Simulation summary

When the (0001) surface of Li4CuAgGe2 [R-3m] is calculated with r²SCAN+rVV10, the vacuum work function is 2.65 eV.
We ran DFT-r2SCAN on YBi7Zn16V8O48 [P1] and found that its calculated energy gap is 2.92 eV.